Computed values

We ran HSE on tetragonal Cd4BeTe5 (cadmium beryllium telluride) (I-4, no. 82) (temperature: 300) and found that its BTE-calculated κ_latt in the direction of easiest heat flow at 300 K (DFT-HSE06) is 4.46 W/(m K), its average lattice thermal conductivity without isotope scattering at 300 K from the Boltzmann transport equation using HSE06 is 4.35 W/(m K), its fraction of the scattering of heat-carrying phonons arising from four-phonon (4ph) processes in an HSE06 Boltzmann transport calculation at 300 K is 15.6 %, its Λ_50 at 300 K (phonon BTE, HSE06) is 179.5 nm, its a-axis lattice thermal conductivity at 300 K (BTE, HSE06) is 4.46 W/(m K) and its lattice thermal conductivity along the b axis at 300 K from the Boltzmann transport equation with HSE06 is 4.46 W/(m K).
When monoclinic Zn2Ge3O8 (C2/m, no. 12) (temperature: 300) is calculated with HSE, the BTE-calculated κ_latt in the direction of easiest heat flow at 300 K (DFT-HSE06) is 16.92 W/(m K), the average lattice thermal conductivity without isotope scattering at 300 K from the Boltzmann transport equation using HSE06 is 14.03 W/(m K), the fraction of the scattering of heat-carrying phonons arising from four-phonon (4ph) processes in an HSE06 Boltzmann transport calculation at 300 K is 4.3 %, the Λ_50 at 300 K (phonon BTE, HSE06) is 94.4 nm, the a-axis lattice thermal conductivity at 300 K (BTE, HSE06) is 11.84 W/(m K) and the lattice thermal conductivity along the b axis at 300 K from the Boltzmann transport equation with HSE06 is 13.73 W/(m K).
We ran HSE on tetragonal CuIn2AsS2 (I-4m2, no. 119) (temperature: 300) and found that its BTE-calculated κ_latt in the direction of easiest heat flow at 300 K (DFT-HSE06) is 6.94 W/(m K), its average lattice thermal conductivity without isotope scattering at 300 K from the Boltzmann transport equation using HSE06 is 6.52 W/(m K), its fraction of the scattering of heat-carrying phonons arising from four-phonon (4ph) processes in an HSE06 Boltzmann transport calculation at 300 K is 18.5 %, its Λ_50 at 300 K (phonon BTE, HSE06) is 166.8 nm, its a-axis lattice thermal conductivity at 300 K (BTE, HSE06) is 6.94 W/(m K) and its lattice thermal conductivity along the b axis at 300 K from the Boltzmann transport equation with HSE06 is 6.94 W/(m K).
When Sb2TeSe2 (R3m) (temperature: 300) is calculated with HSE06+D3, the BTE-calculated κ_latt in the direction of easiest heat flow at 300 K (DFT-HSE06) is 1.72 W/(m K), the average lattice thermal conductivity without isotope scattering at 300 K from the Boltzmann transport equation using HSE06 is 1.44 W/(m K), the fraction of the scattering of heat-carrying phonons arising from four-phonon (4ph) processes in an HSE06 Boltzmann transport calculation at 300 K is 8.1 %, the Λ_50 at 300 K (phonon BTE, HSE06) is 13.6 nm, the a-axis lattice thermal conductivity at 300 K (BTE, HSE06) is 1.72 W/(m K) and the lattice thermal conductivity along the b axis at 300 K from the Boltzmann transport equation with HSE06 is 1.72 W/(m K).
When triclinic CuPtF6 (copper platinum fluoride) (P-1, no. 2) (temperature: 300) is calculated with HSE (remark: without scattering by spins), the BTE-calculated κ_latt in the direction of easiest heat flow at 300 K (DFT-HSE06) is 3.59 W/(m K), the average lattice thermal conductivity without isotope scattering at 300 K from the Boltzmann transport equation using HSE06 is 2.86 W/(m K), the a-axis lattice thermal conductivity at 300 K (BTE, HSE06) is 2.45 W/(m K), the lattice thermal conductivity along the b axis at 300 K from the Boltzmann transport equation with HSE06 is 2.54 W/(m K) and the HSE06 lattice thermal conductivity κ_lat in the c direction at 300 K from the phonon Boltzmann equation is 2.67 W/(m K).
When monoclinic Mg6SeS5 (C2/m, no. 12) is calculated with HSE, the BTE-calculated κ_latt in the direction of easiest heat flow at 300 K (DFT-HSE06) is 6.33 W/(m K).
When Sr3Ge2B6O16 (P-1) is calculated with HSE, the BTE-calculated κ_latt in the direction of easiest heat flow at 300 K (DFT-HSE06) is 3.88 W/(m K).
When tetragonal Na2Zn2O3 (sodium zinc oxide) (P4_32_12, no. 96) (temperature: 300) is calculated with HSE, the BTE-calculated κ_latt in the direction of easiest heat flow at 300 K (DFT-HSE06) is 4.13 W/(m K), the average lattice thermal conductivity without isotope scattering at 300 K from the Boltzmann transport equation using HSE06 is 4.11 W/(m K), the fraction of the scattering of heat-carrying phonons arising from four-phonon (4ph) processes in an HSE06 Boltzmann transport calculation at 300 K is 8.0 %, the Λ_50 at 300 K (phonon BTE, HSE06) is 37.7 nm, the a-axis lattice thermal conductivity at 300 K (BTE, HSE06) is 4.13 W/(m K) and the lattice thermal conductivity along the b axis at 300 K from the Boltzmann transport equation with HSE06 is 4.13 W/(m K).
When rhombohedral ZnIn2SnO6 (zinc indium tin oxide) (R3, no. 146) is calculated with HSE, the BTE-calculated κ_latt in the direction of easiest heat flow at 300 K (DFT-HSE06) is 6.38 W/(m K).
When rhombohedral CdGa4Sb4S (R3m, no. 160) (temperature: 300) is calculated with HSE, the BTE-calculated κ_latt in the direction of easiest heat flow at 300 K (DFT-HSE06) is 13.10 W/(m K), the average lattice thermal conductivity without isotope scattering at 300 K from the Boltzmann transport equation using HSE06 is 11.94 W/(m K), the fraction of the scattering of heat-carrying phonons arising from four-phonon (4ph) processes in an HSE06 Boltzmann transport calculation at 300 K is 14.1 %, the Λ_50 at 300 K (phonon BTE, HSE06) is 151.4 nm, the a-axis lattice thermal conductivity at 300 K (BTE, HSE06) is 13.10 W/(m K) and the lattice thermal conductivity along the b axis at 300 K from the Boltzmann transport equation with HSE06 is 13.10 W/(m K).
We ran HSE on cristobalite-type BAsO4 (temperature: 300) and found that its BTE-calculated κ_latt in the direction of easiest heat flow at 300 K (DFT-HSE06) is 43.49 W/(m K), its average lattice thermal conductivity without isotope scattering at 300 K from the Boltzmann transport equation using HSE06 is 40.47 W/(m K), its fraction of the scattering of heat-carrying phonons arising from four-phonon (4ph) processes in an HSE06 Boltzmann transport calculation at 300 K is 12.7 %, its Λ_50 at 300 K (phonon BTE, HSE06) is 74.7 nm, its a-axis lattice thermal conductivity at 300 K (BTE, HSE06) is 43.49 W/(m K) and its lattice thermal conductivity along the b axis at 300 K from the Boltzmann transport equation with HSE06 is 43.49 W/(m K).
We ran HSE on orthorhombic Sr3P4 (strontium phosphide) (Fdd2, no. 43) and found that its BTE-calculated κ_latt in the direction of easiest heat flow at 300 K (DFT-HSE06) is 2.34 W/(m K).
We ran HSE on ilmenite CdSnO3 and found that its BTE-calculated κ_latt in the direction of easiest heat flow at 300 K (DFT-HSE06) is 8.33 W/(m K).
When tetragonal ordered Sn0.25Ge0.25Si0.5 (I-42d, no. 122) is calculated with HSE, the BTE-calculated κ_latt in the direction of easiest heat flow at 300 K (DFT-HSE06) is 59.17 W/(m K).
We ran HSE on CdGeO3 ilmenite and found that its BTE-calculated κ_latt in the direction of easiest heat flow at 300 K (DFT-HSE06) is 9.12 W/(m K).
We ran HSE on orthorhombic CaTiO3 (Pnma, no. 62) and found that its BTE-calculated κ_latt in the direction of easiest heat flow at 300 K (DFT-HSE06) is 3.21 W/(m K).
When orthorhombic CrO2 (chromium oxide) (Pnma, no. 62) (temperature: 300) is calculated with HSE (remark: without scattering by spins), the BTE-calculated κ_latt in the direction of easiest heat flow at 300 K (DFT-HSE06) is 40.50 W/(m K), the average lattice thermal conductivity without isotope scattering at 300 K from the Boltzmann transport equation using HSE06 is 24.59 W/(m K), the a-axis lattice thermal conductivity at 300 K (BTE, HSE06) is 17.88 W/(m K), the lattice thermal conductivity along the b axis at 300 K from the Boltzmann transport equation with HSE06 is 40.50 W/(m K) and the HSE06 lattice thermal conductivity κ_lat in the c direction at 300 K from the phonon Boltzmann equation is 15.04 W/(m K).
When Ga4GeSb2Se (I-42m) is calculated with HSE, the BTE-calculated κ_latt in the direction of easiest heat flow at 300 K (DFT-HSE06) is 8.59 W/(m K).
We ran HSE on zinc-blende GaSb (F-43m) (temperature: 300) and found that its BTE-calculated κ_latt in the direction of easiest heat flow at 300 K (DFT-HSE06) is 39.48 W/(m K), its average lattice thermal conductivity without isotope scattering at 300 K from the Boltzmann transport equation using HSE06 is 40.44 W/(m K), its fraction of the scattering of heat-carrying phonons arising from four-phonon (4ph) processes in an HSE06 Boltzmann transport calculation at 300 K is 20.3 %, its Λ_50 at 300 K (phonon BTE, HSE06) is 675.3 nm, its a-axis lattice thermal conductivity at 300 K (BTE, HSE06) is 39.48 W/(m K) and its lattice thermal conductivity along the b axis at 300 K from the Boltzmann transport equation with HSE06 is 39.48 W/(m K). In the lab, it shows a thermal conductivity of 32 W/(m K).
When ZnTe (F-43m) (temperature: 300) is calculated with HSE, the BTE-calculated κ_latt in the direction of easiest heat flow at 300 K (DFT-HSE06) is 17.38 W/(m K), the average lattice thermal conductivity without isotope scattering at 300 K from the Boltzmann transport equation using HSE06 is 18.04 W/(m K), the fraction of the scattering of heat-carrying phonons arising from four-phonon (4ph) processes in an HSE06 Boltzmann transport calculation at 300 K is 19.1 %, the Λ_50 at 300 K (phonon BTE, HSE06) is 347.9 nm, the a-axis lattice thermal conductivity at 300 K (BTE, HSE06) is 17.38 W/(m K) and the lattice thermal conductivity along the b axis at 300 K from the Boltzmann transport equation with HSE06 is 17.38 W/(m K). In the lab, it shows a thermal conductivity of 0.18 W/(cm K) (cubic, 300 K).
When tetragonal MgHfN2 (magnesium hafnium nitride) (I4_1/amd, no. 141) is calculated with HSE, the BTE-calculated κ_latt in the direction of easiest heat flow at 300 K (DFT-HSE06) is 16.17 W/(m K).
We ran HSE on Ga2GeSe (I-42d) (temperature: 300, grain: 1) and found that its BTE-calculated κ_latt in the direction of easiest heat flow at 300 K (DFT-HSE06) is 9.19 W/(m K), its average lattice thermal conductivity without isotope scattering at 300 K from the Boltzmann transport equation using HSE06 is 9.32 W/(m K), its fraction of the scattering of heat-carrying phonons arising from four-phonon (4ph) processes in an HSE06 Boltzmann transport calculation at 300 K is 9.7 %, its Λ_50 at 300 K (phonon BTE, HSE06) is 86.0 nm, its a-axis lattice thermal conductivity at 300 K (BTE, HSE06) is 9.19 W/(m K) and its lattice thermal conductivity along the b axis at 300 K from the Boltzmann transport equation with HSE06 is 9.19 W/(m K).
We ran HSE on tetragonal MgCdSi2As4 (I-4, no. 82) and found that its BTE-calculated κ_latt in the direction of easiest heat flow at 300 K (DFT-HSE06) is 10.95 W/(m K) and its κ_L enhancement of the isotopically pure crystal over natural abundance at 300 K in HSE06 is 1.83 %.
We ran HSE on cubic ZnBe3Te4 (zinc beryllium telluride) (P-43m, no. 215) and found that its BTE-calculated κ_latt in the direction of easiest heat flow at 300 K (DFT-HSE06) is 25.61 W/(m K).
When cubic Si7C (P-43m, no. 215) is calculated with HSE, the BTE-calculated κ_latt in the direction of easiest heat flow at 300 K (DFT-HSE06) is 95.39 W/(m K) and the κ_L enhancement of the isotopically pure crystal over natural abundance at 300 K in HSE06 is 5.4 %.
When tetragonal Ag2HgGeTe4 (I-4, no. 82) (temperature: 300) is calculated with HSE, the BTE-calculated κ_latt in the direction of easiest heat flow at 300 K (DFT-HSE06) is 0.77 W/(m K), the average lattice thermal conductivity without isotope scattering at 300 K from the Boltzmann transport equation using HSE06 is 0.77 W/(m K), the fraction of the scattering of heat-carrying phonons arising from four-phonon (4ph) processes in an HSE06 Boltzmann transport calculation at 300 K is 28.1 %, the Λ_50 at 300 K (phonon BTE, HSE06) is 52.9 nm, the a-axis lattice thermal conductivity at 300 K (BTE, HSE06) is 0.77 W/(m K) and the lattice thermal conductivity along the b axis at 300 K from the Boltzmann transport equation with HSE06 is 0.77 W/(m K).
When orthorhombic Li2HfO3 (lithium hafnium oxide) (Cmmm, no. 65) is calculated with HSE, the BTE-calculated κ_latt in the direction of easiest heat flow at 300 K (DFT-HSE06) is 17.82 W/(m K).
We ran HSE on orthorhombic Sr2Ge (Pnma, no. 62) and found that its BTE-calculated κ_latt in the direction of easiest heat flow at 300 K (DFT-HSE06) is 1.24 W/(m K).
We ran HSE on Cu3VTe3Se (R3m) (temperature: 300) and found that its BTE-calculated κ_latt in the direction of easiest heat flow at 300 K (DFT-HSE06) is 4.79 W/(m K), its average lattice thermal conductivity without isotope scattering at 300 K from the Boltzmann transport equation using HSE06 is 4.62 W/(m K), its fraction of the scattering of heat-carrying phonons arising from four-phonon (4ph) processes in an HSE06 Boltzmann transport calculation at 300 K is 12.0 %, its Λ_50 at 300 K (phonon BTE, HSE06) is 75.5 nm, its a-axis lattice thermal conductivity at 300 K (BTE, HSE06) is 4.43 W/(m K) and its lattice thermal conductivity along the b axis at 300 K from the Boltzmann transport equation with HSE06 is 4.43 W/(m K).
When rhombohedral CdAlSbSe (R3m, no. 160) is calculated with HSE, the BTE-calculated κ_latt in the direction of easiest heat flow at 300 K (DFT-HSE06) is 9.53 W/(m K).
When spinel ZnSc2Se4 (temperature: 300) is calculated with HSE, the BTE-calculated κ_latt in the direction of easiest heat flow at 300 K (DFT-HSE06) is 6.55 W/(m K), the average lattice thermal conductivity without isotope scattering at 300 K from the Boltzmann transport equation using HSE06 is 6.66 W/(m K), the fraction of the scattering of heat-carrying phonons arising from four-phonon (4ph) processes in an HSE06 Boltzmann transport calculation at 300 K is 8.4 %, the Λ_50 at 300 K (phonon BTE, HSE06) is 76.8 nm, the a-axis lattice thermal conductivity at 300 K (BTE, HSE06) is 6.55 W/(m K) and the lattice thermal conductivity along the b axis at 300 K from the Boltzmann transport equation with HSE06 is 6.55 W/(m K).
We ran HSE on double perovskite La2MgGeO6 and found that its BTE-calculated κ_latt in the direction of easiest heat flow at 300 K (DFT-HSE06) is 2.99 W/(m K).